DFT results

vertical ZrSeS/antimonene heterostructure of monolayers / r2SCAN+rVV10 with HSE06 band edges (remark: unreliable, as it has next to no gap; this method failed a lab check: barrier for holes) / hole barrier from the lower sheet into the upper: 1.176 eV
film of largely disordered Zr3Ir on HfO2, with 7 interfacial O atoms per nm² / r2SCAN with HSE06 band edges (remark: a learned potential made the glass; doubtful) / hole barrier: 4.435 eV
crystalline Nb3Pb on amorphous Al2O3 with 2 O/nm² between them / r2SCAN with HSE06 band edges (remark: a learned potential made the glass; doubtful) / hole barrier: 4.608 eV
Pm-3m HfRu(110) on Fd-3m La2Hf2O7(110) / r2SCAN+rVV10 / shortest distance across: 2.14 Å / interface dipole: 1.90 eV
W(110) on WO3(001) (monoclinic tungsten trioxide structure) / r2SCAN+rVV10 / spacing: 1.04 Å
cubic Nb3Ge (100) on X1-La2SiO5 (100) / r2SCAN+rVV10 / shortest distance across: 2.11 Å / interface dipole: 2.00 eV
Cmcm SrSn(111) on I4/mmm Ba2HfS4(110) / r2SCAN+rVV10 (remark: this method failed a lab check: work of separation) / work of separation: 0.73 J/m²
NbGa3/4H-SiC (0001) Schottky junction / r2SCAN with HSE06 band edges (remark: this method failed its lab check) / electron barrier: 0.95 eV / hole barrier: 2.19 eV
interface of LaScxIn1−xO3 (x = 0.75) with KTaxNb1−xO3 (x = 0.5), coherently strained to (001)-oriented KTa0.75Sb0.25O3 / a dielectric-dependent hybrid with spin–orbit coupling / hole barrier from the first layer into the second: 0.121 eV / computed first layer's gap: 6.458 eV / computed second layer's gap: 3.304 eV
ZnF2 (110) (rutile structure) covered by Zr (0001) / r2SCAN+rVV10 (remark: the interface didn't stay intact) / spacing: 1.01 Å
hexagonal TaB2 (10-11)/orthorhombic In4Te3 (010) interface / r2SCAN+rVV10 with HSE06 band edges (remark: this method failed a lab check: a barrier's change between two metals on one substrate) / electron barrier: 0.40 eV / hole barrier: 0.07 eV
NbSe2/1L SnO junction / r2SCAN+rVV10 / unrelaxed work of separation: 0.264 J/m² / spacing: 3.438 Å / work function of the contact: 5.795 eV / change of vacuum level on adding the sheet: -0.602 eV
hexagonal Cr2AlC (0001)/cubic ScPtSb (110) interface / r2SCAN+rVV10 with HSE06 band edges (remark: this method failed a lab check: a barrier's change between two metals on one substrate) / electron barrier: 0.84 eV / hole barrier: -0.07 eV
cubic AgSbF6 (100) with a SnSe (010) [Cmcm] overlayer / r2SCAN+rVV10 with HSE06 band edges / valence offset (film less substrate): 2.68 eV / conduction offset (film less substrate): -0.17 eV
cubic HfRu (100) on orthorhombic HfSi2 (010) / r2SCAN+rVV10 / work of separation: 4.90 J/m² / shortest distance across: 2.32 Å / contact potential: -1.44 eV
Be/β-Ga2O3 (001) Schottky junction / r2SCAN with HSE06 band edges (remark: this method failed its lab check) / electron barrier: -0.32 eV / hole barrier: 4.50 eV
Ta2O5 (110) (B-type pentoxide structure) covered by Ir (111) / r2SCAN+rVV10 / spacing: 2.13 Å
film of largely disordered Mg3Ba on Al2O3 / DFT (r2SCAN) (remark: a learned potential made the glass; this method failed its lab check) / effective work function: 3.038 eV
Os on amorphous HfSiO4 / r2SCAN with HSE06 band edges (remark: a learned potential made the glass; doubtful) / hole barrier: 4.126 eV
Sc_Ga or Sc_In at the In0.5Ga0.5P/GaAs(001) interface, 1.56×10¹⁴ per cm² / hybrid DFT (HSE06) / energy relative to the main interface site (in place of Ga, in the interior of GaAs): 0.37 eV / energy relative to the main interface site (in place of Ga, in the first atomic layer of In0.5Ga0.5P): 0.00 eV / energy relative to the main interface site (in place of Ga, in the interior of In0.5Ga0.5P): -0.13 eV
cubic AlP (110) on tetragonal Si3Ge (112) [diamond structure (110)] / r2SCAN+rVV10 / work of separation: 2.64 J/m² / shortest distance across: 2.29 Å / interface dipole: -0.35 eV
cubic BaSe (100) with an anti-bixbyite Mg3P2 (110) overlayer / r2SCAN+rVV10 with HSE06 band edges / valence offset (film less substrate): 0.62 eV / conduction offset (film less substrate): 0.19 eV
AuGa/Si (100) Schottky junction / DFT (r2SCAN) / interface energy: 0.72 J/m²
film of Y on Al2O3 / DFT (r2SCAN) (remark: a learned potential made the glass; this method failed a lab check: effective work function on HfO₂) / effective work function: 3.474 eV